DFT results

With transition-state theory on RPBE with r²SCAN+rVV10's prefactor, we obtain for a single Al adatom on bare WC(0001), ending in W (remark: the same calculation in r2SCAN+rVV10 missed its lab check on barriers; only a scale, as the barrier is under 3 kT) a rate per path of hopping in the easiest direction (250 °C) of 1.8e+11 s⁻¹ and a rate per path of hopping in the easiest direction (400 °C) of 3.5e+11 s⁻¹.